compound, symmetry, case, theory, remark, result, experiment
Sc3AuO6, "P-1, No. 2", -, PBEsol, -, electron effective mass 1.71 m_0, -
FrCdCl3, P63/mmc, -, r2SCAN, doubtful, hole effective mass m_h* harmonically averaged over directions 1.487 m_0, -
ZnSe, "R3m, No. 160", same cell size and shape as ZnS, r2SCAN, -, theoretical band gap 2.60 eV, unstrained ZnSe (F-43m): band gap 2.58 eV (298 K)
BeMg3SeTeS2, "Cm, No. 8", -0.8% [010] uniaxial strain, PBEsol, -, cell volume per atom 23.3 Å^3/atom, -
SrCaAl, "P4/nmm, No. 129", -, PET-MAD-S 1.6 (machine-learned potential), -, lowest Γ-point phonon frequency excluding acoustic modes (imaginary reported as negative) 78.77 cm⁻¹, -
Sb3ScSe2S2Te2, "Cm, No. 8", -, rVV10, -, lowest Γ-point phonon frequency excluding acoustic modes (imaginary reported as negative) 39.03 cm⁻¹, -
Cd2Ge2AsP2Sb, C2, on the lattice of Cd2Sn2AsP2Sb, PET-OMat-S (machine-learned potential), without LO-TO splitting, maximum zone-center phonon frequency (no LO-TO splitting) 262 cm⁻¹, -
BeZnSn2As4, "I-42m, No. 121", -, PET-OMAD-S (machine-learned potential), -, lowest Γ-point phonon frequency excluding acoustic modes (imaginary reported as negative) 65.97 cm⁻¹; Tr(κ_L)/3 at 300 K 17.26 W/(m K); κ_ph(300 K) perpendicular to the c axis 18.27 W/(m K); c-axis κ_lat at 300 K 15.24 W/(m K); directionally averaged lattice thermal conductivity at 300 K without isotope scattering 17.95 W/(m K), -
Ag, Fm-3m, +0.75% biaxial strain in the (110) plane, HSE06, -, density of states within about 0.2 eV of the Fermi energy 0.234 states/eV per atom; average electron speed at the Fermi level 16.18 10⁵ m/s, -
Rb2SrO2, "P-3m1, No. 164", -, B1WC, -, theoretical smallest direct gap 1.173 eV, -
KHf2N3, "P-3m1, No. 164", -, r2SCAN, -, theoretical smallest direct gap 2.871 eV, -
SrPd2Pt2Ag, "Imm2, No. 44", -, HSEsol, -, theoretical band gap 0.00 eV, -
ordered Ba0.5Ca0.5InAs0.5P0.5, "C2/m, No. 12", -, r2SCAN, doubtful, electron effective mass 0.18 m_0, -
AlB4P3As2, "R3m, No. 160", -, SG4, -, bulk modulus B 130 GPa, -
WRu5, "P-62m, No. 189", -, HSE06, -, cell volume per atom 13.6 Å^3/atom, -
Ca2AuSn, "P4/mmm, No. 123", -, PBEsol, -, cell volume per atom 24.9 Å^3/atom, -
CaCuPtSi2, "I-4m2, No. 119", (001)-plane biaxial strain: +1.2%, vdW-DF3-opt1, -, cell volume per atom 16.8 Å^3/atom, -
SrPb4Se5, Immm, -, PBEsol, -, cell volume per atom 28.7 Å^3/atom, -
ordered Mo0.5W0.5Fe3Si2, "I4/mmm, No. 139", -, PET-OMat-S (machine-learned potential), -, polycrystalline shear modulus in the Voigt-Reuss-Hill approximation 128.3 GPa; Young's modulus E in the Hill approximation 327.7 GPa; highest zone-center phonon frequency of the computed cell 433.4 cm⁻¹; energy relative to the composition-weighted average of WFe3Si2 and MoFe3Si2 in their P4/mmm forms -0.032 meV/atom; polycrystalline Poisson's ratio ν (Hill average) 0.277; longitudinal acoustic velocity (polycrystalline average) 6.837 km/s, -
La2Ir2Ni, "Immm, No. 71", -, PBEsol, -, lowest Γ-point phonon frequency excluding acoustic modes (imaginary reported as negative) 63.12 cm⁻¹; electron-phonon coupling strength λ 0.311; electronic mean free path at T = 300 K 6.523 nm, -
ordered Ga2Te2.5Se0.5, "Cm, No. 8", -, rVV10, -, formation enthalpy -0.22 eV per atom, -
VPd, "P2/m, No. 10", -, HSE06, -, polycrystalline shear modulus in the Voigt-Reuss-Hill approximation 96.68 GPa; Young's modulus E in the Hill approximation 253.1 GPa; polycrystalline Poisson's ratio ν (Hill average) 0.309; longitudinal acoustic velocity (polycrystalline average) 6.061 km/s; polycrystalline transverse sound velocity 3.187 km/s; Debye temperature from elastic constants 443.2 K, -
Ca3SSe2, "P-3m1, No. 164", at a pressure of 2 GPa, PBEsol, without LO-TO splitting, maximum zone-center phonon frequency (no LO-TO splitting) 296 cm⁻¹, -
MnInAl, "P4_2/mmc, No. 131", -, HSE12s, not the ground state, theoretical band gap 0.00 eV, -
TiAuAl, P-6m2, -, LDA, -, cell volume per atom 15.9 Å^3/atom, -
ordered Hf0.5Ti0.5Te2, "P2/m, No. 10", -, r2SCAN+D3(BJ), -, lowest Γ-point phonon frequency excluding acoustic modes (imaginary reported as negative) 72.48 cm⁻¹, -
NbCoNiAl, "F-43m, No. 216", at a pressure of 6 GPa, r2SCAN, -, cell volume per atom 12.9 Å^3/atom, -
Rb2MnF4, "I4/mmm, No. 139", -, HISS, -, theoretical band gap 5.93 eV, -
LaZrPO6, "P312, No. 149", -, LDA, -, cell volume per atom 12.4 Å^3/atom, -
ordered SnGe1.5Si0.5N4, "R3m, No. 160", +0.75% [0001] uniaxial strain, r2SCAN, -, strain energy per atom 0.784 meV/atom; applied uniaxial stress (σ > 0 for tension) 3.090 GPa, -
B4P2BiSb, P-4m2, -, optB86b-vdW, -, cell volume per atom 15.2 Å^3/atom, -
Pb3S2Te, "P-3m1, No. 164", -, PBEsol, -, lowest Γ-point phonon frequency excluding acoustic modes (imaginary reported as negative) 41.40 cm⁻¹; Tr(κ_L)/3 at 300 K 1.072 W/(m K); κ_ph(300 K) perpendicular to the c axis 1.072 W/(m K); c-axis κ_lat at 300 K 1.070 W/(m K); directionally averaged lattice thermal conductivity at 300 K without isotope scattering 1.072 W/(m K), -